Computed values

compound, theory, remark, insulator density [g/cm^3], high-frequency dielectric constant of the insulator
Y0.9Nb0.1O1.6 on a ML WSe2 substrate, r2SCAN, a learned potential made the glass; this method failed its lab check, 4.962, 3.912
Ga0.8Mg0.2O1.02N0.25 on a 4H-SiC substrate, r2SCAN, a learned potential made the glass, 4.755, 3.741
Ga0.6Nb0.4O1.9 on a 4H-SiC substrate, r2SCAN, a learned potential made the glass, 4.252, 3.508
Si0.8B0.2O1.38N0.35 on an InAs substrate, r2SCAN, a learned potential made the glass; this method failed its lab check, 2.250, 2.360
Tm2O3 on a Ge substrate, r2SCAN, a learned potential made the glass; this method failed its lab check, 8.942, 3.737
Si0.8In0.2O1.16N0.5 on a GaN substrate, r2SCAN, a learned potential made the glass, 3.152, 2.865
amorphous Si0.8Zr0.2O2 on monolayer MoS2, r2SCAN, a learned potential made the glass; this method failed its lab check, 2.627, 2.398
SixZr1−xO2 (x = 0.7) on a ML MoS2 substrate, r2SCAN, a learned potential made the glass; this method failed its lab check, 2.932, 2.623
La0.8Zr0.2O0.97N0.42 on a GaN substrate, r2SCAN, a learned potential made the glass, 5.810, 4.971
amorphous Hf0.8Ti0.2O2 on GaN, r2SCAN, a learned potential made the glass, 7.805, 4.188
amorphous Y0.8Hf0.2O0.97N0.42 on GaN, r2SCAN, a learned potential made the glass, 5.860, 4.652
amorphous Ti0.6Sr0.4O1.6 on GaN, r2SCAN, a learned potential made the glass, 3.803, 3.716
Ba2La2O5 on a GaN substrate, r2SCAN, a learned potential made the glass, 5.266, 3.671
Mg0.9Zr0.1O1.1 on a GaN substrate, r2SCAN, a learned potential made the glass, 3.234, 3.061
amorphous La0.5Sc0.5O1.29N0.14 on GaN, r2SCAN, a learned potential made the glass, 5.031, 4.410
amorphous Lu0.6Y0.4O1.5 on GaN, r2SCAN, a learned potential made the glass, 7.552, 3.758